First-principles data

Within r2SCAN ΔSCF on r2SCAN+rVV10 geometries, a C atom (in CH4AlO; bonded to 3 H and Al) of the adsorbed product of the step O-AlMe2* + H2O → O-AlMe(OH)* + CH4 (earlier: AlMe3 monomer binds at O-H and loses Me as CH4) on α-cristobalite SiO2(101) slab with single (Q3) silanols at a coverage of 4.9 nm⁻² (coverage 0.61 per nm²) (remark: its lab check passed, but had no case like this; the product may have lower forms) is found to have a C 1s core-electron binding energy (CEBE) from the adsorbate-free substrate's vacuum level on a scale anchored to one measured line of 289.11 eV.